gaseous WCl5(py), name: pentachloro(pyridine)tungsten / ωB97M-V//ωB97X-D3(BJ) / W 5d character of the excess-electron orbital in the relaxed anion 66 % / Cl 3p character of the excess-electron orbital in the relaxed anion 26 % / C 2p character of the excess-electron orbital in the relaxed anion 5 % / r_rms of the extra electron's orbital in the relaxed anion 1.9 angstrom
amorphous Ga-Zn-O with Ga:Zn = 5:1, O atom (of those within 4 Å) whose 1s level changes most at an O vacancy holding one H (charge +1) / HSE06 ΔSCF on r²SCAN geometries (remark: not checked against measurements; a learned potential made the glass; without the cell's charged background, about 0.2 eV higher per unit of positive charge; some sites include a lasting rearrangement of the glass) / average O 1s chemical shift from the mean oxygen binding energy in the defect-free film (24 sites) 0.07 eV / shift in O 1s core-electron binding energy (ΔCEBE) from the O average of the film without defects, minimum of 24 sites -1.29 eV / ΔBE(O 1s) relative to the O mean in the defect-free film (max of 24 sites) 1.12 eV / mean core-level binding-energy shift ΔE_B of O 1s (9 sites bonded to 2 Ga and 1 Zn, zero at the O average of the defect-free film) -0.07 eV / O 1s core-level shift (CLS) averaged over the 12 sites with 3 Ga as bonded neighbours and referenced to the mean O binding energy in the defect-free film 0.32 eV
fluorinated monoclinic HfO2(001), with 7.6 bridging F per nm², surface Hf atom (bonded to 4 O and 2 F, and to F of the adsorbate; 0.9 Å below the adsorbate-free surface's top heavy atom) beside reacted MoF6 (split into F5Mo (on Hf and O) and F (on Hf)), coverage 0.95 per nm² / HSE06 ΔSCF on r²SCAN+rVV10 geometries (remark: its lab check passed, but had no case like this; one of several forms of this termination; the surface is metastable, as it has a lower form; other products may be lower; less sure for a transition metal in a compound) / Hf 4f7/2 core-level shift with respect to the substrate line 0.80 eV
SrTiO3 (amorphous), reaction Sr-O + HCl → Sr-Cl + H-O of one molecule with one Sr-O bond, one site picked for a low TS, d(Sr–O) = 2.66 Å, CN(attacked Sr) = 7 O, CN(leaving O) = 1 Ti + 3 Sr, angles to the bond at O = 81°, 107°, 136° / r²SCAN+rVV10 (remark: this method missed its lab check on reaction energies; a learned potential made the glass; other bonds change too; the search is unsure in glasses with a metal; the molecule falls apart with no barrier) / ΔG_rxn (25 °C, each gas at 1 bar) -1.41 eV / ΔG_rxn (400 °C, each gas at 1 bar) -0.82 eV / ΔG_rxn (900 °C, each gas at 1 bar) -0.06 eV
SiO2 on fully strained Si0.75Ge0.25(110) (a_∥ = a_Si), Si dangling bond (backed by three Si, a centre of the Pb family) with added O near the interface, in the Si0.75Ge0.25, 0.8 Å away from interface 2 / HSE06 (remark: one site in one model; the passivant also bonds to other atoms; the defect moves or rebonds away from this site) / net spin magnetic moment in charge state 0 1 μ_B / closest-neighbor bond length of the O atom, to Si, charge state 0 1.621 angstrom / net atomic charge on the O atom from IAO population analysis, charge state 0 -0.88 e / Hirshfeld spin moment of the Si atom carrying the most spin, charge state 0 0.52 μ_B
alpha-Al2O3 (R-3c), Ga on Al's site next to Y on Al's site, charge -1, spin 1/2, about C1 symmetry, nucleus: Ga with 4 O at 1.88 to 2.23 Å, part of the defect and with the most spin / HSE06 (remark: this charge is never the stable one; the isotropic part lacks core polarization) / ⁶⁹Ga principal hyperfine coupling constant (smallest in magnitude) 7148 MHz / intermediate-magnitude principal value of the ⁶⁹Ga hyperfine tensor 7151 MHz / ⁶⁹Ga principal hyperfine coupling constant (largest in magnitude) 7265 MHz
amorphous InGaZnO4 surface with 6.9 OH groups per nm², band of the rock of CH3 bonded to Al (the lower in wavenumber of 2 such; 2 modes per cell) at the reacting site before the step O-H* + O-AlMe2* → (O)2AlMe* + CH4 (earlier: AlMe3 monomer binds at O-H and loses Me as CH4), cell area 1.2 nm² / rev-vdW-DF2 (remark: not checked against measurements; one small patch, and a learned potential made the glass) / integrated IR absorption intensity per cell, polarised along the surface normal 5.1 km/mol
conversion of [Sr(C3H2O4)(H2O)7] to [Sr(C3H2O4)(OH)(H2O)5]⁻ in water by H⁺ dissociation coupled with H2O elimination, ligand, in any protonation state: malonate / PBE0-D3(BJ)/SMD//B3LYP-D4 with no outer waters and a literature proton hydration energy (remark: the same calculation in ωB97M-V/SMD missed its lab check; the method's mean absolute error on like measurements is 4.1 log units) / dissociation constant (pKa, 25 °C) 19.6
amorphous In-Zn-O with In:Zn = 2:1, O atom (of a hydroxyl; neighbours In at 2.19 Å (which has 5 O), In at 2.28 Å (6 O), In at 2.32 Å (5 O); H at 0.978 Å; 0.98 Å from the defect) at interstitial H (charge -1; as a hydroxyl; nearest metals In at 2.4 Å, In at 2.7 Å, In at 2.7 Å, In at 3.3 Å and In at 3.4 Å) / HSE06 on r²SCAN geometries (remark: such values missed their lab check; a learned potential made the glass; it may ionize in a larger cell; metals trap two of the electrons, and in HSE06 such forms are almost never as stable as charge +1) / ¹⁷O QCC (C_Q) -5.48 MHz / EFG asymmetry parameter η 0.58
post-reaction complex of the ligand exchange Ru(CH3)F4 + Al(CH3)3 → Ru(CH3)2F3 + Al(CH3)2F in the gas phase, on the quartet potential energy surface / PW6B95-D3(BJ)//ωB97X-D3(BJ) (remark: not checked against measurements) / H − H(separated reactants) at 298 K -277.2 kJ mol⁻¹
reactant complex of the gas-phase insertion Ti(N(CH3)2)2Cl2 + SiF2 → Ti(N(CH3)2)2(SiClF2)Cl, spin-zero state / PBE0-D3(BJ)//ωB97X-D3(BJ) (remark: not checked against measurements) / H − H(separated reactants) at 298 K -34.3 kJ mol⁻¹
the reaction SiH3CH3* → SiH2CH3* + H* on Ni/Si-terminated NiSi(111) precovered with 2.6 Si per nm², 1.16 nm² cell / rev-vdW-DF2 / TS Si···H distance (bond cleavage) 1.79 angstrom / rigid-slab imaginary frequency at the first-order saddle point, given as a positive number 147 1/cm / q_ads(TS), net Bader charge -0.03 e / ZPE correction to the forward barrier -0.04 eV